| compound | symmetry | system | method | remark | result |
|---|---|---|---|---|---|
| Cs2SrZn2S4 | C2/m | - | WC | - | calculated Eg^dir 2.475 eV |
| B2 CoAl | Pm3̄m, #221 | point defect Ta(Co), 1 in 16 | PBEsol | - | density of states N(E) averaged over approximately EF ± 0.4 eV 0.582 states/eV per atom; spin polarisation in the vicinity of the Fermi level 13.21 %; net spin magnetisation per cell 3.636 μB; largest on-site spin moment 0.507 μB |
| Ge9C | R3m | (11-20) surface, 7.8 Å film | PBEsol | - | density of states N(E) averaged over approximately EF ± 0.2 eV 0.257 states/eV per atom |
| Ga₃NPAs | P3m1, #156 | neutral point defect V(Ga) (site 4 of 6), 36-atom cell, from the pure elements | PBEsol | - | defect formation enthalpy ΔHf 2.59 eV |
| Sc₂Ni₃Sn₂ | R3m, #160 | neutral point defect V(Ni) (11-fold site), 28-atom cell | r2SCAN | - | mean radial displacement of the defect's first coordination shell (positive outward) -0.012 Å; largest displacement magnitude among host-lattice atoms 0.131 Å |
| Ti3VCo4 | P4/mmm | - | r2SCAN | - | net spin moment 0.60 Bohr magnetons per atom |
| NaGaGeO₄ | I4̄, #82 | point defect Sn(Ga), 1 in 5 | TM | - | net spin magnetisation per cell 0.926 μB; largest on-site spin moment 0.187 μB |
| TiTa₆Nb₂ | P3̄m1, #164 | (112̄0) surface, 6.9 Å film | HSEsol | doubtful: it includes the strain energy of another functional's geometry | surface energy 2.64 J m-2 |